[RPBE//r2SCAN+rVV10] clean (110) facet of Mo, reaction HBpin → C6H12BO2* + H* (by C-H scission; HBpin = pinacolborane), 1.12 nm² surface unit cell (remark: r2SCAN+rVV10 missed its lab check on barriers): activation energy from the adsorbed state = 0.94 eV, transition-state level, with the zero of energy at the separated reactants = 0.61 eV
[rev-vdW-DF2//r2SCAN+rVV10] α-AlF3(01-12) with one added AlF3 unit, reaction Al* + 3 F* + 2 H2(g) → AlH2F(g) + 2 HF(g) at the added Al atom (originally bonded to 5 F), 1.92 nm² cell (remark: r2SCAN+rVV10 missed its lab check on which materials etch): net reaction energy per atom removed = 6.14 eV